Calculated properties

crystal; symmetry; case; functional; remark; result
SiH(ads) → H(ads) + Si(ads) over Mo(110) at 7.1 nm⁻² SiCl precoverage; -; 1.12 nm² cell; harmonic transition-state theory on rev-vdW-DF2; "this method missed its lab check on clean surfaces' barriers; the barrier may be far too high, as the top wasn't joined to the reactant; no saddle, as the path falls straight to the products"; "log10 kf(200 °C) in s⁻¹ -5.5; log10 kf(300 °C) in s⁻¹ -2.2; log10 kf(400 °C) in s⁻¹ 0.1; log10 of the reverse reaction rate per site in s⁻¹ at unit coverages and 300 °C 3.4"
monoclinic HfO2; P21/c, monoclinic; F_{i}, net spin 2 μB at charge +1 and 1 μB at charge 0, in a metastable form at charge 0; hybrid DFT (HSE06); "the same atoms are lower as another defect; from an extrapolated curve; such barriers missed their lab check, and real ones can be far lower"; Marcus barrier for electron capture in charge state +1 2.34 eV
clean Ge(001)-(2×1); -; "reaction GeH4(g) → GeH3* + H* (dissociative adsorption; GeH3 goes to the Sn atom and H to the Ge atom) at the two atoms of one dimer (bare Ge and bare Sn), 2.56 nm² cell"; rev-vdW-DF2//r2SCAN+rVV10; not checked against measurements; "E_ads of the unreacted molecule (negative = bound) -0.29 eV; reaction energy at the most stable site found, from separated reactants to product -1.04 eV"
gaseous TaH3; -; -; r2SCAN-D4//PBE0-D3(BJ); spin-orbit coupling is treated only roughly; E(BS singlet) − E(triplet) 14.6 kJ mol⁻¹
Al(CH3)3 adsorbed on the Al-terminated (001) face of θ-CuAl2 after preadsorption of 6.8 CH3 species per nm²; -; 1.46 nm² cell; RPBE//rev-vdW-DF2; "the same calculation in rev-vdW-DF2 missed its lab check on clean surfaces; the surface itself rearranges; it binds differently on the clean surface"; weakening of adsorption relative to the clean surface (positive if weaker) 0.43 eV
monoclinic ZrO2; -; Fe_{Zr}, charge +2, spin 3, about C1 symmetry, nucleus: O with 1 Fe at 2.21 Å and 2 Zr at 2.25 to 2.30 Å, 2.21 Å from the atom with the most spin; r2SCAN on HSE06 geometries; -; "oxygen-17 quadrupole coupling constant (QCC) -12.9 MHz; net unpaired spin inside the atomic Voronoi polyhedron 0.923 electrons"
adsorbate-free CoSi2(111) cut to expose an intact Si-Co-Si sandwich layer; -; "F atom (bonded to Si of the surface; one of 3 alike) of reacted SF4 (split into FS (on Co and Si) and 3 × F (on Si)), coverage 0.91 per nm²"; PBEsol ΔSCF on r2SCAN+rVV10 geometries; "its lab check passed, but had no case like this; other products may be lower"; F 1s binding energy (referenced to the Fermi level, calibrated to one measured line) 684.86 eV
dissociative electron capture by gaseous CHBrI to give CHI + Br⁻; -; -; ωB97M-V//ωB97X-D3(BJ); "not checked against measurements; a ground state's spin is unsure"; thermochemical threshold at 0 K -0.23 eV
H/Si(110) (1 H on each first-layer Si); -; reaction Si-H* + SiH4 → Si-SiH3* + H2, 1.25 nm² cell, gas at 10 Pa; transition-state theory on r2SCAN+rVV10; "this method missed its lab check on sticking probabilities; a lower path may exist"; "activation energy of the reaction from the adsorbed state, from the local Arrhenius slope at 250 °C 2.50 eV; log10 of the attempt frequency for reaction from the adsorbed state in s⁻¹ at 250 °C 11.8; log10(k/s⁻¹) from the adsorbed state at 250 °C -12.3; log10 of the backward rate constant (s⁻¹) at 250 °C -14.4; log10 of the reaction probability at 250 °C -25.4"
gaseous Hf2I8, the dimer of HfI4; -; from the crystal with space group C2/c, 4 formula units per primitive cell; rev-vdW-DF2; -; "net dipole moment 0.20 D; lowest harmonic vibrational frequency 3 cm⁻¹"
O-terminated TiN(111) with 1 ML O on the sites of the next N layer and H on 1/3 of the O atoms; -; aniline adsorbed, 0.93 nm² cell; transition-state theory on optB88-vdW//r2SCAN+rVV10; not checked against measurements; "kB T² d ln k_des/dT for molecular desorption at 250 °C 0.93 eV; log10 of the molecular desorption rate constant in s⁻¹ at 150 °C 6.1; log10 of the molecular desorption rate constant in s⁻¹ at 250 °C 8.3; log10 of the molecular desorption rate constant in s⁻¹ at 350 °C 9.7; log10 of the molecular desorption rate constant in s⁻¹ at 450 °C 10.7"
YNiGa; Pnma; r2SCAN structure, axes b < a < c; HSE06 + Boltzmann transport with a constant mean free path; not checked against measurements; "transverse ordinary magnetoresistance Δρ/ρ0 (three-axis mean, B × mean free path = 100 T·nm) 2.2 %; transverse ordinary magnetoresistance Δρ/ρ0 (three-axis mean, B × mean free path = 1000 T·nm) 46 %; longitudinal Lorentz-force magnetoresistance Δρ/ρ0 (three-axis mean, B × mean free path = 100 T nm) 1.4 %; longitudinal Lorentz-force magnetoresistance Δρ/ρ0 (three-axis mean, B × mean free path = 1000 T nm) 25 %"
wurtzite Ga0.75Sc0.25N with Gd on 2.08% of the cation sites; -; stress-free, one quasi-random Ga35Sc12GdN48 cell; r2SCAN+rVV10; not checked against measurements; √(C33^D/ρ) 7.20 km/s
gas-phase dissociative electron attachment e⁻ + GaMe2(StBu) → GaMe2⁻ + StBu; -; -; r2SCAN-D4//ωB97X-D3(BJ); not checked against measurements; thermochemical threshold at 0 K 2.63 eV
amorphous In-Ga-Zn-O (In:Ga:Zn = 1:3:6); -; "O atom (bonded to 1 In, 1 Ga and 2 Zn; 3.21 Å from the defect) at interstitial H (charge +1; as a hydroxyl; nearest metals Zn at 2.4 Å, Ga at 2.4 Å, Ga at 2.5 Å, Ga at 2.5 Å and Zn at 2.6 Å)"; DFT (r2SCAN); "not checked against measurements; a learned potential made the glass; includes a lasting rearrangement of the glass; without the cell's charged background, about 0.2 eV higher per unit of positive charge; with the core hole its sign may differ"; "initial-state O 1s core-level shift (CLS) from the mean O binding energy in the defect-free film 0.22 eV; change in the atom's initial-state O 1s binding energy on introducing the defect 0.01 eV"
amorphous ternary oxide containing indium and gallium in a mole ratio of 1 to 1; -; In atom (bonded to 5 O at 2.05 to 2.29 Å), defect-free, quenched sample 2; r2SCAN with semicore states; "such values missed their lab check, which had only other elements; a learned potential made the glass; the sign means little, as η is near 1"; ¹¹⁵In C_Q 286 MHz
amorphous Al2O3 surface with an OH density of 7.2 nm⁻²; -; reaction O-H* + Mo(MeCp)(CO)2(NO) → O-Mo(CO)2(NO)* + MeCpH (Mo(MeCp)(CO)2(NO) = dicarbonyl(methylcyclopentadienyl)(nitrosyl)molybdenum), 1.11 nm² cell, gas at 10 Pa; transition-state theory on optB88-vdW//r2SCAN+rVV10; "not checked against measurements; one patch of a glass that a learned potential made; the slab has a lower form; with estimated vibrations"; "Arrhenius activation energy of the gaseous product's desorption step, 250 °C 0.84 eV; decadic logarithm of the rate constant for release of the gaseous product from the surface in s⁻¹ at 250 °C 9.6"
amorphous-phase InGaZnO4; -; "O atom (bonded to 1 Ga and 3 Zn; 3.52 Å from the defect) at interstitial H (charge -1; as H on metal; nearest metals Zn at 1.7 Å, In at 1.9 Å, Zn at 2.4 Å, In at 3.1 Å and Ga at 3.5 Å)"; LAK on r2SCAN geometries; "such values missed their lab check; a learned potential made the glass; usually not the lowest form at this charge"; ¹⁷O quadrupolar coupling constant C_Q 2.01 MHz
gas-phase dissociative electron attachment e⁻ + SbEtCl2 → SbEtCl + Cl⁻; -; -; ωB97M-V//ωB97X-D3(BJ); not checked against measurements; thermochemical threshold at 0 K -0.12 eV
clean Si(001)-2×1 terminated by a monolayer of Ge; -; reaction Si2H6(g) → Si2H5* + H* (dissociative adsorption) at the two atoms of one dimer (bare Ge and bare Ge), 2.36 nm² cell; r2SCAN+rVV10; -; "zero-point correction to Ea from the adsorbed state -0.04 eV; difference in zero-point energy between the transition state and the separated reactants -0.02 eV; zero-point correction to E_ads before reaction 0.02 eV; ZPE correction to the reaction energy, separated reactants → product 0.02 eV"
(0001)-oriented α-quartz SiO2 with 2 F in place of each of 1.4 O atoms per nm² of its originally bare, siloxane-bridged surface; -; reaction O(surface) + 2 HF(g) → 2 F(surface) + H2O(g), 1.44 nm² cell; r2SCAN+rVV10; not checked against measurements; "cumulative average reaction energy up to this coverage, starting from zero -1.75 eV; mean differential reaction energy over the coverage step from 0.7 per nm² to this coverage -1.68 eV"
dissociative electron capture by gaseous IrCl4 to give IrCl3 + Cl⁻; -; -; ωB97M-V//ωB97X-D3(BJ); not checked against measurements; thermochemical threshold at 0 K -1.50 eV
anatase TiO2 with 1 N for O and 1 interstitial H in 16 formula units; -; lowest arrangement found, stress-free, space group Pm, the ideal anatase cell's axes a ≤ b; DFT-PBEsol; "not checked against measurements; includes local shifts around the defects"; "average polar shift of Ti in the a direction 0.014 Å; b component of the average Ti polar displacement 0.000 Å; polar displacement parallel to c averaged over titanium sites 0.002 Å; ionic polarisation (point-charge model, formal valences) 2.6 μC/cm²"
clean Ge(100)-p(2×2) with buckled dimers; -; F atom (bonded to Ge of the surface) of reacted NF3 (split into F2N (on Ge) and F (on Ge)), coverage 0.78 per nm²; r2SCAN on r2SCAN+rVV10 geometries; other products may be lower; "ground-state q_Bader(F) -0.71 e; final-state Bader charge of F, including the core-hole charge 0.00 e; adsorbate Bader electron gain in the core-hole state (overstates charge transfer) 0.26"
amorphous In-Ga-Zn oxide (In:Ga:Zn = 4:2:3); -; "In atom (neighbours O at 2.16, 2.17, 2.20, 2.25 and 2.26 Å; H at 1.86 Å; nearest metal In at 3.16 Å; 1.86 Å from the defect) at interstitial H (charge -1; as H on metal; nearest metals In at 1.9 Å, In at 2.1 Å, In at 3.0 Å, Zn at 3.3 Å and Ga at 3.6 Å)"; r2SCAN ΔSCF; "not checked against measurements; a learned potential made the glass; usually not the lowest form at this charge; without the cell's charged background, about 0.2 eV higher per unit of positive charge"; In 3d binding energy relative to the average for indium in the defect-free film -0.42 eV
the reaction Hf(N(CH3)2)(NH)* + H* → Hf(NH)* + HN(CH3)2* on Hf/N-terminated HfN(100); -; -; harmonic transition-state theory on RPBE//rev-vdW-DF2; "the program warned about an electronic state; the saddle is only one stage's, and another may be higher; DFT didn't follow the whole path"; "common logarithm of the rate constant of the forward reaction in s⁻¹ per site, at 200 °C and unit coverages -8.1; common logarithm of the rate constant of the forward reaction in s⁻¹ per site, at 300 °C and unit coverages -4.2; common logarithm of the rate constant of the forward reaction in s⁻¹ per site, at 400 °C and unit coverages -1.5; log10 of the reverse reaction rate per site in s⁻¹ at unit coverages and 300 °C 9.8"
gaseous SiMe2F⁺; -; singlet, cation of: fluorodimethylsilicon; ωB97X-D3(BJ); -; "Si Hirshfeld charge 0.82 e; net Hirshfeld charge of each methyl (CH3) ligand 0.15 e; F Hirshfeld charge -0.11 e"
BaTiO3; P4mm, tetragonal; tetragonal perovskite structure, in shear on (001) along [010], other stresses relaxed; DFT-PBEsol; "not checked against measurements; in r2SCAN the structure is unstable, or nearly so, even before it's strained; earlier instabilities weren't tested"; critical engineering shear strain at the stress peak 14 %
amorphous ternary oxide containing indium and zinc in a mole ratio of 1 to 1; -; "In atom (neighbours O at 2.03, 2.12, 2.14, 2.21 and 2.24 Å; nearest metal Zn at 3.04 Å; 4.92 Å from the defect) at an O vacancy holding one H (charge 0; as H on metal; the missing O was bonded to 2 In and 2 Zn; nearest metals In at 2.0 Å, Zn at 2.1 Å, In at 2.2 Å, Zn at 2.3 Å and Zn at 3.0 Å)"; LAK on r2SCAN geometries; "a learned potential made the glass; it may ionize in a larger cell; this form is never the stable one in HSE06"; "integrated s spin density within the atom's PAW sphere 0.001 electrons; p-orbital spin population in the atom's PAW sphere 0.003 electrons; d-orbital spin population in the atom's PAW sphere 0.006 electrons"
TiSi2; Fddd; interstitial H, under 1 bar of H2, if no compound forms; r2SCAN+rVV10 on rescaled r2SCAN geometries; not checked against measurements; "log₁₀ ceq (dissolved H atoms per host atom, T = 100 °C) -10.4; log₁₀ ceq (dissolved H atoms per host atom, T = 400 °C) -7.2; log₁₀ ceq (dissolved H atoms per host atom, T = 800 °C) -5.7"
Cu; Fm-3m, cubic; atomic chlorine adsorbed on the (100) surface, unreconstructed, with the step along [011], on the vicinal (9 -1 1) surface with terraces 11.4 Å wide, one Cl per 7.6 Å of step, with Cl in the terrace's middle, bonded to 4 Cu of the terrace; DFT-PBEsol; converged only to about 0.04 eV; work-function shift Δφ with respect to the clean surface 0.01 eV
reaction Rh(acac)(cod)* → Rh(cod)* + acac* on Rh(211); -; acac: acetylacetonate, cod: 1,5-cyclooctadiene; RPBE//rev-vdW-DF2; this method puts whole depositions too far uphill; reaction energy E_rxn, non-interacting separate adsorbates -1.52 eV